Calculated properties

1. RuCl4 on H/Ru(0001) at an H precoverage of 11.8 atoms/nm², slab area 1.02 × 10⁻¹⁴ cm² per cell: rev-vdW-DF2 net Bader charge on the adsorbate -0.99 e, work function change on adsorption 0.02 eV, highest harmonic wavenumber of the adsorbate 318 cm-1
2. SiCl2N(CH3)2 adsorbed on Ni/Si-terminated NiSi(010) (axes b < a < c): rev-vdW-DF2 net Bader charge on the adsorbate -0.33 e, work function change on adsorption (one adsorbate per 1.16 nm²) -0.33 eV, highest harmonic wavenumber of the adsorbate 3030 cm-1
3. Zr(NEtMe)4 adsorbed on GaN(0001), with NH2 on three in four of the top Ga atoms and NH3 on the rest, undissociated, 0.95 molecules/nm²: r²SCAN+rVV10 (remark: the slab has an unscreened polarization field) net Bader charge on the adsorbate -0.01 e, vacuum level shift on adsorption -0.13 eV
4. Ir(100) with adsorbed CHCHCCH(O)CH2CH2CC: rev-vdW-DF2 net Bader charge on the adsorbate -1.19 e, work function change on adsorption (one adsorbate per 1.19 nm²) -1.14 eV, highest harmonic wavenumber of the adsorbate 3003 cm-1
5. Sc(N(CH3)2)3 adsorbed on Al/Sc-terminated Al3Sc(111) precovered with 3.4 CH3CH(CH2)CH3 per nm², slab area 2.03 × 10⁻¹⁴ cm² per cell: rev-vdW-DF2 net Bader charge on the adsorbate 0.01 e, work function change on adsorption 0.31 eV, highest harmonic wavenumber of the adsorbate 2982 cm-1
6. cyclo[CCH2CHCHCCH2CHCH] adsorbed on Rh(100): rev-vdW-DF2 net Bader charge on the adsorbate -0.41 e, work function change on adsorption (one adsorbate per 1.16 nm²) -0.99 eV, highest harmonic wavenumber of the adsorbate 3028 cm-1
7. Si2H6 adsorbed on bare In0.5Ga0.5As(110), coverage 0.69 per nm², intact: r²SCAN+rVV10 (remark: the alloy is an ordered stand-in; some Bader basins are ill defined) net Bader charge on the adsorbate -0.01 e
8. H2 on Si-terminated PtSi(011) (cell axes b < a < c) pre-covered with 15.8 Si/nm², slab area 1.58 × 10⁻¹⁴ cm² per cell: rev-vdW-DF2 (remark: the search may have missed a lower arrangement of the layer) net Bader charge on the adsorbate -0.01 e, work function change on adsorption -0.01 eV, highest harmonic wavenumber of the adsorbate 4258 cm-1